We ran r²SCAN on orthorhombic Zr2NiRh in Amm2 and found that its ε2^inter(3 eV) is 18 and its ε2^inter(5 eV) is 11.
We ran r²SCAN on Mn5Rh6Sn in Immm and found that its per-atom electron population of the occupied Sn(5p) states is 2.8 and its Sn 5p-band center vs. EF (occupied states) is -4.23 eV.
We ran r²SCAN on monoclinic KCN7 in P21/c and found that its per-atom electron population of the occupied K(3p) states is 6.0, its centre of gravity of the occupied K 3p states with respect to the top of the valence band is -11.54 eV, its per-atom electron population of the occupied C(2p) states is 2.0, its centre of gravity of the occupied C 2p states with respect to the top of the valence band is -5.66 eV, its per-atom electron population of the occupied N(2p) states is 3.1 and its centre of gravity of the occupied N 2p states with respect to the top of the valence band is -3.97 eV.
When orthorhombic MgB2C2 in Pnnm is calculated with r²SCAN, the per-atom electron population of the occupied B(2p) states is 2.3, the per-atom electron population of the occupied C(2p) states is 3.6 and the centre of gravity of the occupied C 2p states with respect to the top of the valence band is -4.08 eV.